Calculated properties

a shorted capacitor of wurtzite Al0.86Sc0.14N (0001) between N-ended VN(111) electrodes, 8 cation planes thick, ordered alloy with zigzag chains of the rarer cation, rock-salt VN strained to fit the film, abrupt single-domain model
functional: r2SCAN+rVV10
remark: the same calculation in HSE06 missed its lab check; an electrode reconstructed
n-type SBH (polarization away from the interface): 2.75 eV
electron Schottky barrier height with polarization pointing toward the interface: 2.93 eV
φ_Bp at the interface where P points from the electrode into the film: 1.15 eV
p-type SBH (polarization into the interface): 0.98 eV

LaF3 surface with (0001) orientation, ligand transfer F* + NbCl5 → Cl* + NbFCl4, which hands Cl to a top La atom (originally bonded to 9 F), 1.33 nm² cell
functional: HSE06-D3(BJ)//r2SCAN+rVV10
remark: not checked against measurements
E(most strongly bound state found) − E(separated reactants): -2.41 eV
ΔE from the most strongly bound state found to the isolated products: 1.97 eV

aqueous Al(OH)2(H2O)-NHAl(OH)2(H2O) + H3PO4 reaction (Al–N cleavage, AlN cluster model), 3 further explicit waters, etchant at 1 mol/L, a path on which the metal first binds the new group
functional: ωB97M-V/SMD//B3LYP-D4
remark: this method missed its lab check; the change with temperature is unreliable; the metal has fewer neighbors than in many solids, so may react far more easily than its film; the metal may hold too few waters; ωB97M-V's barriers on metals are below measured ones; forms with a further bridge, which can be much lower, were left out
base-10 logarithm of the per-bond Eyring rate in s⁻¹ at 80 °C and an etchant concentration of 1 mol L⁻¹: 4.3
base-10 logarithm of the per-bond Eyring rate in s⁻¹ at 160 °C and an etchant concentration of 1 mol L⁻¹: 6.0

ZrSe2 with a parallel MgBr2 layer on top in AbC CaB stacking, sites lettered from the bottom, anions in capitals, strained to a common lattice
functional: HSE06-D3(BJ) on r2SCAN+rVV10 geometries
remark: not checked against measurements
potential step ΔV (upper minus lower vacuum): 81.5 mV

In_i near the a-HfO2/a-In3GaZn2O8 interface, 0.7 Å into the amorphous In3GaZn2O8 from interface 1, bonded to 5 O at charge +3, bonded to 1 Hf + 3 O + 1 Zn at charge +1
functional: HSE
remark: one site in one model; one charge is only metastable; the glass itself may hold the carrier; this method missed its lab check
(+3/+1) charge transition level above the VBM of amorphous HfO2: 2.69 eV
thermodynamic transition level (+3/+1), energy below the conduction band minimum of amorphous HfO2: 2.86 eV

Si–O bond cleavage by HF in the low-k organosilicate cluster model Si(CH3)F2-OSiH3 in aqueous solution, 3 further explicit waters, etchant at 1 mol/L, associative path
functional: ωB97M-V/SMD//B3LYP-D4
remark: this method missed its lab check; the change with temperature is unreliable
Gibbs free energy of activation ΔG‡ at 80 °C for the greatest climb from the reactants or any previously reached minimum: 62.4 kJ/mol
base-10 logarithm of the per-bond Eyring rate in s⁻¹ at 80 °C and an etchant concentration of 1 mol L⁻¹: 3.6

gallium(III) arsenide, nearest-neighbor v_As–Si_Ga pair, charge +1, spin 1/2, about Cs symmetry, nucleus: Si with 3 As at 2.39 Å, part of the defect and with the most spin
functional: r2SCAN on HSE06 geometries
remark: this charge is never the stable one
spin-up minus spin-down electron count in the atom's Voronoi cell: 0.425 electrons

transition state for the gas-phase silylation reaction MoBr4 + Si2Cl6 → Mo(SiCl3)Br3 + SiBrCl3, triplet path
functional: ωB97X-D3(BJ)
incipient Si–Br bond distance: 2.96 Å
Mayer bond order (MBO) of the Si–Br bond being formed: 0.18

polar o-Hf0.5Zr0.5O2 co-doped with cation-site Y (12.5%) and anion-site F (6.25%), stress-free, one quasi-random Hf14Zr14Y4O60F4 cell, single domain, axis 1 the long one and 3 along the polarization as counted from fluorite
functional: HSE
remark: not checked against measurements
piezoelectric modulus d33: -1.5 pm/V
piezoelectric modulus d31: -4.1 pm/V
piezoelectric modulus d32: -1.6 pm/V
piezoelectric modulus d15: -3.8 pm/V
piezoelectric modulus d24: 6.1 pm/V
d33,f (clamped film, along c): -3.10 pm/V

B diffusion toward the bulk at the Al-terminated NiAl(100) surface, 1.5 B atoms/nm², from its most stable site up to 2.15 Å deep to that 2.15 to 4.3 Å deep
functional: RPBE + harmonic transition-state theory on rescaled rev-vdW-DF2 geometries and vibrations
remark: not checked against measurements; a host atom moved far off its site; metastable, as a structure with a displaced host atom lies lower; run without spin, though it may be magnetic; a lower route may have been missed
lg(k/s⁻¹) at 200 °C: 3.8
lg(k/s⁻¹) at 300 °C: 5.4
lg(k/s⁻¹) at 400 °C: 6.5

anatase TiO2 with 1 Lu for Ti and 1 Ta for Ti in 16 formula units, lowest arrangement found, stress-free
functional: GGA-PBEsol
remark: the same calculation in r2SCAN+rVV10 missed its lab check; the rutile cell can't hold a distortion that may lower it; these methods wrongly put other TiO2 phases below rutile
ΔE_tot w.r.t. the rutile-type phase: -54.0 meV per formula unit

aqueous cleavage of the Si-C bond of Si(OH)2F-CH2SiH3 (a cluster model of SiC or SiCO) by F⁻ with NH4⁺, 3 further explicit waters, etchant at 1 mol/L, its parts already together, associative path
functional: PBE0-D3(BJ)/SMD//B3LYP-D4
remark: this method missed its lab check
Gibbs free energy of activation ΔG‡ at 25 °C for the greatest climb from the reactants or any previously reached minimum: 144.3 kJ/mol
base-10 logarithm of the per-bond Eyring rate in s⁻¹ at 25 °C and a pre-associated etchant concentration of 1 mol L⁻¹: -12.5

chlorine interstitial defect in amorphous In-Ga-Zn oxide of metal composition In:Ga:Zn = 1:4:1, mean over sites
functional: HISS
remark: a learned potential made the glass; not checked against measurements; a lower hop is often missed; one hop doesn't show how mobile it is
minimum single-hop activation energy for Cl migration, q = -1: 1.64 eV

silicon carbide [P63mc, #186], Si-site Mo impurity at the basal 30° Shockley partial dislocation with C core, 4H polytype, Burgers vector 1/3⟨1-100⟩, line along ⟨11-20⟩, glide plane (0001), core structure: glide set, with its core atoms paired along the line, one defect per 12.3 Å of line
functional: r²SCAN
shortest interatomic distance from Mo in the bulk crystal (charge state 0): 2.03 Å
Lowdin charge of Mo, bulk defect in charge state 0: 0.96 e
Hirshfeld magnetic moment of Mo in the bulk in charge state 0: 1.46 μ_B
relaxation volume in the bulk, charge state 0: 7.7 Å3

gaseous Ti(OMe)4(SMe2), name: (dimethyl sulfide)tetramethoxotitanium
functional: ωB97M-V//ωB97X-D3(BJ)
ΔE for cation relaxation from the neutral equilibrium structure: -1.06 eV

free-standing (101)-oriented anatase TiO2 film (I41/amd, 6 cation layers thick), 2×1 cell, bare, doped with 1 La for Ti and 1 F for O per 39 Å² cell, dopants in the second cation layer
functional: one-shot HSE06 on r2SCAN+rVV10 orbitals and geometries
remark: not checked against measurements
solution energy (taking up hexagonal La2O3 and HF and giving off rutile TiO2 and H2O): 0.707 eV per La